DFT results

Compound, Symmetry, Functional, Volume per atom [A^3/atom]
LaLu2In, P4/mmm, DFT-LDA, 26